DFT results

DD-PBE0 on HSE06 geometries gives Ca on Ga's site next to Mg on Ga's site in wurtzite GaN [P63mc] (charge -1, spin 1/2, about Cs symmetry, nucleus: Ga with 4 N at 1.93 to 1.94 Å, 1.93 Å from the atom with the most spin, mean of 2 alike) (remark: the isotropic part lacks core polarization) an A_iso(⁶⁹Ga) of -96.7 MHz and an anisotropic part (A∥ − a_iso)/2 of the ⁶⁹Ga hyperfine interaction of 1.24 MHz.